Simulation summary

Formula; Method; (+/−) level depth [eV]; Vertical ionization energy of the defect [eV]
S in Al36Ga10B2N48 at −1% strain; VASP (PBEsol, Makov-Payne); -0.0698; 0.721